First-principles data

Compound & System & Theory & Remark & Bond length O-Si [Å] & Bond length O-Mo (to the adsorbate) [Å] \\
\hline
α-cristobalite SiO2(101) with 4.9 Q³ silanols/nm² & surface O atom (bonded to Si, and to Mo of the adsorbate; 0.3 Å below the adsorbate-free surface's top heavy atom) beside the adsorbed product of the step O-SiMe3* + MoO2Cl2 → O-MoO2Cl* + SiMe3Cl (earlier: SiMe3(NMe2) binds at O-H and loses NMe2 as HNMe2), adsorbate coverage of 0.61 per nm² & r2SCAN+rVV10 & the product may have lower forms & 1.63 & 1.86 \\